Simulation summary

Formula	Symmetry	System	Method	Remark	Result	experiment
monoclinic BiMgAsO<sub>4</sub>	Cm, monoclinic	-	r2SCAN+D3(BJ)-ATM	-	ΔH<sub>f</sub> -1.68 eV per atom	-
tetragonal Mg<sub>2</sub>RbCsP<sub>2</sub>	P4mm, tetragonal	-	PBEsol+D3(BJ)	doubtful: it includes the strain energy of another functional's geometry	ΔH<sub>f</sub> -0.68 eV per atom	-
rhombohedral Ga<sub>2</sub>InBAs<sub>4</sub>	R3m, rhombohedral	-2.4% equibiaxial strain in (0001)	GGA-PBEsol	-	density of states within about 0.2 eV of the Fermi energy 0.044 states/eV per atom; strain energy 12.10 meV/atom; mean in-plane stress σ<sub>∥</sub> (positive = tensile) -3.863 GPa	-
GeS2	Pnnm	-	r2SCAN50	-	computed E<sub>gap</sub> 2.53 eV	GeS2 (amorphous): optical gap 3.07 eV (298 K, Tauc gap)
rhombohedral Cd<sub>4</sub>SSe<sub>3</sub>	R3m, rhombohedral	-	PET-MAD-S 1.6 (machine-learned potential)	-	atomic volume 27.9 Å³/atom	-
tetragonal In<sub>4</sub>AuCu	P4/mmm, tetragonal	-	GGA-PBEsol	doubtful	enthalpy of mixing ΔH<sub>mix</sub> from the Fm-3m end members AuIn<sub>2</sub> and CuIn<sub>2</sub> -2.148 meV/atom	-
tetragonal Cu<sub>2</sub>Pt<sub>5</sub>Pd	I4/mmm, tetragonal	-	WC	doubtful: it includes the strain energy of another functional's geometry	ΔH<sub>f</sub> -0.09 eV per atom	-
tetragonal BiLi<sub>3</sub>S<sub>4</sub>	I-42m, tetragonal	-	PET-MAD-S 1.6 (machine-learned potential)	-	lowest zone-center optical phonon frequency (negative if imaginary) 95.58 cm⁻¹	-
palmierite-type Nb<sub>2</sub>Ba<sub>3</sub>O<sub>8</sub>	R-3m, rhombohedral	-3% equibiaxial strain in (10-10)	DSH	-	computed E<sub>gap</sub> 7.63 eV	-
monoclinic WNb<sub>3</sub>S<sub>8</sub>	C2/m, monoclinic	-	rVV10	-	atomic volume 19.4 Å³/atom	-
monoclinic AuCsS<sub>3</sub>	C2/c, monoclinic	-	GGA-PBEsol	-	atomic volume 27.9 Å³/atom	-
tetragonal ZnPd<sub>5</sub>Se	P4/mmm, tetragonal	-	r2SCAN meta-GGA	-	lowest zone-center optical phonon frequency (negative if imaginary) 81.09 cm⁻¹	-
GeSiC2	R3m	+2.4% shear strain between [1-100] and [0001]	r2SCAN meta-GGA	-	mean NN distance 1.771 angstrom; shortest Si–neighbor distance in the first coordination shell 1.924 angstrom; first-shell Si bond distance (max.) 1.937 angstrom	-
cubic InRhNbLi	F-43m, cubic	-	HSE12s	-	computed E<sub>gap</sub> 1.11 eV	-
TiNbO4	I-4m2	+2% uniaxial strain along [001], other dimensions held	GGA-PBEsol	-	density of states within about 0.2 eV of the Fermi energy 0.632 states/eV per atom; DOS spin polarization near E<sub>F</sub> 64.07 %; maximum site-projected spin moment 0.369 μ_B; strain energy 2.209 meV/atom; longitudinal stress in uniaxial tension (+) or compression (−) 2.984 GPa	-
monoclinic SnPbSeS	C2/m, monoclinic	-	PBE0-1/3	-	computed E<sub>gap</sub> 1.03 eV	-